Calculated properties

At the DFT (r2SCAN) level, a (001) slab of NbWTi2O8 in Immm, No. 71 (t_film = 3.4 Å) shows a near-Fermi-level density of states (DOS, window half-width ≈ 0.2 eV) of 0.506 states/eV per atom.
At the DFT (PBE) level, a (010) slab of Zr2Ti2NbN5 in Immm, No. 71 (t_film = 4.4 Å) shows a near-Fermi-level density of states (DOS, window half-width ≈ 0.2 eV) of 0.572 states/eV per atom.
According to DFT-LDA, a (100) slab of Ru5Si3 in Pbam, No. 55 (t_film = 10.4 Å) has a near-Fermi-level density of states (DOS, window half-width ≈ 0.2 eV) of 0.882 states/eV per atom.
At the DFT (PBEsol) level, a (11-20) slab of Ti2CN in R-3m, No. 166 (t_film = 4.5 Å) shows a near-Fermi-level density of states (DOS, window half-width ≈ 0.2 eV) of 0.424 states/eV per atom.